Calculated properties

Calculations on monoclinic As2Ba2MnO8 (P21/c) with r2SCAN+U yield an electron effective mass me* at 12° to [10−1] of 0.43 m0, a mn* at 27° to the bc-plane normal of 0.46 m0 and an effective electron mass in the b direction of 0.48 m0.